[DD-PBE0 on HSE06 geometries] m-hafnium oxide, vacancy-vacancy pair (Va(Hf)–Va(O)), charge -1, spin 1/2, on the O site with 3 Hf at a mean 2.08 Å, about C1 symmetry, nucleus: O with 4 Hf at 2.14 to 2.26 Å, 2.74 Å from the atom with the most spin (remark: this charge is never the stable one): isotropic ¹⁷O HFCC = -5.59 MHz, electron–nuclear dipolar coupling constant T for ¹⁷O (A∥ = A_iso + 2T) = -3.59 MHz, oxygen-17 quadrupole coupling constant (QCC) = -0.78 MHz, spin density integrated over the atom's Voronoi cell = 0.018 electrons
[DD-PBE0 on HSE06 geometries] α-Al2O3 (R-3c), vacancy of Al, charge +2, spin 3/2, about C1 symmetry, nucleus: O with 3 Al at 1.87 to 1.93 Å, with the most spin, mean of 2 alike (remark: a lower, rearranged state exists; the state is in doubt): isotropic ¹⁷O HFCC = -18.9 MHz, electron–nuclear dipolar coupling constant T for ¹⁷O (A∥ = A_iso + 2T) = -42.5 MHz, oxygen-17 quadrupole coupling constant (QCC) = -13.9 MHz, spin density integrated over the atom's Voronoi cell = 0.825 electrons